Compound & Space group & Case & Method & Remark & Result \\
\hline
Ge2 Pd1 Pt1 Ti2 & #6 & neutral Ge vacancy (site 7 of 8), 48-atom cell, from the pure elements & DFT (r2SCAN) & - & defect formation energy 4.07 eV \\
Mg2 O4 Pd1 & #65 & Pt replacing Pd, 1 in 4 & AM05 & doubtful: it includes the strain energy of another functional's geometry & ΔE$_{sub}$ -0.20 eV \\
YScIr & Pnma & - & hybrid DFT (HSE06) & doubtful: it includes the strain energy of another functional's geometry & E$_{form}$ -0.90 eV atom⁻¹ \\
Ca8As5S & I-4 & Sn substituting for As (site 2 of 2), 1 in 10 & DFT (PBEsol) & - & ΔE$_{sub}$ 1.45 eV \\
Cr1 Fe2 V1 & #216 & (110) surface plane, 6.0 Å film & DFT (r2SCAN) & doubtful: it includes the strain energy of another functional's geometry & surface energy per unit area 2.80 J/m² \\
Ge1 Ir1 & #62 & (100) surface plane, 5.6 Å film & hybrid DFT (HSE06) & doubtful: it includes the strain energy of another functional's geometry & surface energy per unit area 2.42 J/m² \\
Zr4CN2O & Cmmm & - & hybrid DFT (HSE06) & - & calculated bandgap energy 0.00 eV \\
1T'-TaTe$_2$ & #12 & - & rVV10 & - & electronic DOS in a window of about ±0.4 eV centered on the Fermi energy 0.435 states/eV per atom \\